formula; space group; system; functional; remark; result
tetragonal AuNi3; #139; lithium incorporated on the nickel sublattice (Li_{Ni}) (site 1 of 2), 16.7% Li; r²SCAN; -; "density of states N(E) averaged over approximately EF ± 0.4 eV 0.885 states/eV per atom; spin polarization near EF -64.99 %; cell spin magnetic moment 3.058 μB; max. atomic spin moment ms 0.651 μB"
triclinic La13Zn2; #2; neutral vacancy on the lanthanum sublattice (V_{La}) (site 1 of 7), 30-atom cell; vdW-DF-C09; -; density of states N(E) averaged over approximately EF ± 0.4 eV 1.456 states/eV per atom
2H-Se2Ta; -; tin incorporated on the selenium sublattice (Sn_{Se}), 1 in 16; HSE06+D3(BJ); doubtful: the cells may differ in a second way, such as a distortion that only some of them made, so their differences needn't come from the stated change; density of states N(E) averaged over approximately EF ± 0.4 eV 0.376 states/eV per atom
monoclinic C6CrTa3Ti2; #12; neutral chromium-on-tantalum antisite (Cr_{Ta}) (site 1 of 2), 24-atom cell; r²SCAN; -; "density of states N(E) averaged over approximately EF ± 0.4 eV 0.250 states/eV per atom; spin polarization near EF 7.12 %; cell spin magnetic moment 6.829 μB; max. atomic spin moment ms 2.414 μB"
cubic PoY; #225; neutral vacancy on the yttrium sublattice (V_{Y}), 32-atom cell; HSE; -; density of states N(E) averaged over approximately EF ± 0.4 eV 0.561 states/eV per atom
cubic Fe11Si5; #221; cobalt incorporated on the iron sublattice (Co_{Fe}) (next to 3 Fe and 5 Si), 1 in 22; HSE; -; "density of states N(E) averaged over approximately EF ± 0.4 eV 0.369 states/eV per atom; spin polarization near EF -32.26 %; cell spin magnetic moment 49.15 μB; max. atomic spin moment ms 2.950 μB"
cubic La4Sn3; #220; calcium incorporated on the lanthanum sublattice (Ca_{La}), 12.5% Ca; optB86b-vdW; -; density of states N(E) averaged over approximately EF ± 0.4 eV 0.753 states/eV per atom
NbMo2ReS8; Pmm2; -; HSE06+D3(BJ); -; density of states N(E) averaged over approximately EF ± 0.4 eV 0.234 states/eV per atom
tetragonal AgCa2In8; #123; silicon incorporated on the indium sublattice (Si_{In}) (site 2 of 3), 1 in 32; BEEF-vdW; -; density of states N(E) averaged over approximately EF ± 0.4 eV 0.445 states/eV per atom
tetragonal CoRhTi4; #123; neutral vacancy on the rhodium sublattice (V_{Rh}), 24-atom cell; optPBE-vdW; -; density of states N(E) averaged over approximately EF ± 0.4 eV 0.964 states/eV per atom
Mg5Al9; R-3m; Si substituting for Al (site 1 of 3), 1 in 36; SG4; -; density of states N(E) averaged over approximately EF ± 0.4 eV 0.415 states/eV per atom
D019 Mg3Y; -; -; AM05; -; density of states N(E) averaged over approximately EF ± 0.4 eV 0.777 states/eV per atom
orthorhombic Co2InNi2Sb2Sn; #25; -; PBEsol+SOC; -; density of states N(E) averaged over approximately EF ± 0.4 eV 0.769 states/eV per atom
hexagonal Al6CoSi2; #189; germanium incorporated on the silicon sublattice (Ge_{Si}), 16.7% Ge; TASK; -; density of states N(E) averaged over approximately EF ± 0.4 eV 0.203 states/eV per atom
trigonal Pt2S2Se4Ti; #164; neutral platinum-on-titanium antisite (Pt_{Ti}), 36-atom cell; HSE06+D3(BJ); doubtful: the average over energy may be far from the value at the Fermi level itself, and can even change the other way; density of states N(E) averaged over approximately EF ± 0.4 eV 0.167 states/eV per atom
cubic BaGaPt; #198; -; r²SCAN; -; density of states N(E) averaged over approximately EF ± 0.4 eV 0.579 states/eV per atom